Within PET-OMat-S (machine-learned potential), a substitutional ruthenium impurity at the tantalum site (RuTa) in Ta2PdS6 (space group C2/m) (1/6 substitution) (remark: doubtful: it includes the strain energy of another functional's geometry) is found to have a substitution energy of 3.17 eV.
The (110) surface of LaYAgAl (space group P4mm) (10.1 Å film) was studied in hybrid DFT (HSE06), where its E_vac − EF equals 3.08 eV.
Within r²SCAN+SOC, a substitutional selenium impurity at the sulfur site (SeS) in Y8CTe3S3 (space group R-3m) (1/6 substitution) is found to have a N(E) within ~0.4 eV of EF of 0.427 states/eV per atom.
The neutral hydrogen interstitial (H(i)) in Sc7GaN8 (space group C2/m) (32-atom simulation cell, with respect to the elemental phases) was studied in DFT (LDA) (remark: doubtful: it includes the strain energy of another functional's geometry), where its energy of formation equals 0.14 eV.
A substitutional indium impurity at the mercury site (InHg) in AgCuHgGeSe4 (space group I-4) (1/4 substitution) was studied in vdW-DF3-opt1 (remark: doubtful: it includes the strain energy of another functional's geometry), where its substitution energy equals -0.44 eV.
Within DFT (LDA), MgPtAs(110) (space group F-43m) (10.7 Å thick layer) (remark: doubtful: it includes the strain energy of another functional's geometry) is found to have an E_surf of 1.15 J/m².
Ge substituting for C (site 3 of 3) in AgC4N3 (space group Ima2) (1 in 32) was studied in r²SCAN+D3(BJ), where its length of lattice vector a equals 7.942 angstrom, its lattice parameter b equals 9.648 angstrom, its unit cell dimension c equals 6.299 angstrom, its mean distance between the dopant and the closest atom equals 1.693 angstrom and its relative variation of the volume per atom equals 0.577 %.
Within DFT (r2SCAN), Fr2NaAlCl6(110) (space group Fm-3m) (7.3 Å thick layer) is found to have an E_surf of 0.24 J/m².
Within hybrid DFT (HSE06), InAlSe2(010) (space group P-1) (10.1 Å thick layer) is found to have an E_vac − E_VBM of 5.37 eV.
A substitutional silver impurity at the platinum site (AgPt) in Pt3In2 (space group P6_3/mmc) (1/24 substitution) was studied in DFT (PBEsol), where its N(E) within ~0.4 eV of EF equals 0.226 states/eV per atom.
Within DFT (PBEsol), Cs2NaLiGe2F12 (space group C2) is found to have a cell volume per atom of 17.8 Å3/atom.
Within DFT (r2SCAN), a substitutional vanadium impurity at the iron site in L12 Fe3Ga (1/24 substitution) (remark: doubtful: it includes the strain energy of another functional's geometry) is found to have a substitution energy of 0.43 eV.